Computed values

HSE06-D3(BJ) on r2SCAN+rVV10 geometries run on a bilayer of WSSe (S-W-Se from the bottom) on WSe2 in AbA CbC stacking, sites lettered from the bottom, anions in capitals, strained to a common lattice (remark: not checked against measurements; sensitive to the layer spacing, which this method didn't relax) finished: ΔE relative to AbA BaB stacking = 24.18 meV per unit cell
scalar-relativistic r2SCAN run on pair of neutral V and Fe atoms in vacuum, b = 0 trajectory on the lowest electronic state found, as a function of relative translational energy (remark: not checked against measurements) finished: r_min(E = 300 eV) = 0.688 Å, r_min(E = 1000 eV) = 0.509 Å, r_min(E = 3000 eV) = 0.3453 Å
B3LYP-D4/C-PCM run on the first transition state in the aqueous cleavage of the Si-O bond of Si(OH)3-OAs(OH)2 (a cluster model of arsenic-doped oxide) by OH⁻, 3 further explicit waters, etchant at 1 mol/L, associative path; at this point: Si-O forms and H transfer finished: internuclear distance of the scissile Si–O bond to the leaving group = 1.659 Å, magnitude of the imaginary vibrational frequency = 313 cm-1, forming Si–O bond distance = 1.964 Å, angle of the bond being formed to the leaving-group bond = 87 deg
harmonic transition-state theory on rev-vdW-DF2 run on CHC* dissociation to C2* + H* on N/Ru(0001) with 5.9 N atoms/nm², A = 1.02 nm² (remark: this method missed its lab check on clean surfaces' barriers; the layer rearranges into a higher form than its reference, and a lower one may exist) finished: log₁₀ of the forward rate constant k_f (s⁻¹) at 200 °C = -3.9, log₁₀ of the forward rate constant k_f (s⁻¹) at 300 °C = -0.8, log₁₀ of the forward rate constant k_f (s⁻¹) at 400 °C = 1.3, log10 of the reverse reaction rate per site in s⁻¹ at unit coverages and 300 °C = 4.3